Calculated properties

Si2Cl6 on the Co/Si-terminated (100) surface of CoSi at an initial PF3 coverage of 3.4 nm⁻², slab area 1.17 × 10⁻¹⁴ cm² per cell by rev-vdW-DF2 (remark: this method missed its lab check on clean surfaces) → adsorption energy ΔE_ads (exothermic negative) -1.05 eV
RuCp2 adsorbed on InP(100)-(2×2), ending in P dimers with one H each, molecular adsorption, coverage 0.72 nm⁻² by RPBE-D3//r²SCAN+rVV10 (remark: not checked against measurements) → adsorbate binding energy E_b (more negative = stronger binding) -0.64 eV